Simulation summary

Within HSE06 + transition-state theory with r2SCAN prefactors, interstitial H in a non-crystalline In-Sn-Zn mixed oxide (In:Sn:Zn = 3:1:2 by moles of metal) (sample #6, 145 atoms) (remark: a learned potential made the glass; the activation energy is too high, to judge by measurements on In-Ga-Zn oxides) is found to have an Arrhenius activation energy of the defect diffusivity (q = +1, 100–400 °C) of 1.12 eV and a log10 of the diffusion pre-exponential factor D0 in cm²/s, charge state +1, 100 to 400 °C of -1.2.
Within HSE06 (relaxed in HSE06) + transition-state theory with r2SCAN prefactors, H_i defect in amorphous In-Ge oxide, cation ratio In:Ge = 5:1 (sample #5, 155 atoms) (remark: a learned potential made the glass; the activation energy is too high, to judge by measurements on In-Ga-Zn oxides) is found to have an Arrhenius activation energy of the defect diffusivity (q = +1, 100–400 °C) of 1.15 eV and a log10 of the diffusion pre-exponential factor D0 in cm²/s, charge state +1, 100 to 400 °C of -2.2.